Calculated properties

Crystal  Method  Remark  Result
CH₃C(O)₂CHC(CH₃)O* dissociation to CH₃C(O)₂CHC(CH₂)O* + H* at the (211) surface of rhodium  harmonic transition-state theory on rev-vdW-DF2  this method missed its lab check on barriers  log10 of the forward rate coefficient in s⁻¹ at 200 °C 10.3; log10 of the forward rate coefficient in s⁻¹ at 300 °C 10.7; log10 of the forward rate coefficient in s⁻¹ at 400 °C 11.0; lg(k_rev/s⁻¹) at 300 °C, site-normalised, unit coverages 6.2
reaction Mo(N(CH3)2)2* + H* → Mo(N(CH3)2)* + HN(CH3)2* on Mo(321)  harmonic transition-state theory on rev-vdW-DF2  this method missed its lab check on barriers; the saddle is only one stage's, and another may be higher; DFT didn't follow the whole path  log10 of the forward rate constant in s⁻¹ at 200 °C, per site at unit coverages -4.1; log10 of the forward rate constant in s⁻¹ at 300 °C, per site at unit coverages -1.1; log10 of the forward rate constant in s⁻¹ at 400 °C, per site at unit coverages 1.0; lg(k_rev/s⁻¹) at 300 °C, site-normalised, unit coverages 6.6
RuO₄* dissociation to RuO₃* + O* at the (101̄1) surface of ruthenium  harmonic transition-state theory on RPBE//rev-vdW-DF2  it probably has a faster way to split  log10 of the forward rate coefficient in s⁻¹ at 200 °C 11.9; log10 of the forward rate coefficient in s⁻¹ at 300 °C 12.0; log10 of the forward rate coefficient in s⁻¹ at 400 °C 12.1; lg(k_rev/s⁻¹) at 300 °C, site-normalised, unit coverages 9.3; reactive sticking coefficient at 300 °C (log10) 0.0
reaction Ir(cyclo[CCH2CH2CHCHCH2CH2CH])(EtCp)* → Ir(EtCp)* + cyclo[CCH2CH2CHCHCH2CH2CH]* on Ir(111)  harmonic transition-state theory on rev-vdW-DF2  this method missed its lab check on barriers; no saddle was found on the path  log10 of the forward rate coefficient in s⁻¹ at 200 °C 0.2; log10 of the forward rate coefficient in s⁻¹ at 300 °C 2.8; log10 of the forward rate coefficient in s⁻¹ at 400 °C 4.6; lg(k_rev/s⁻¹) at 300 °C, site-normalised, unit coverages 1.3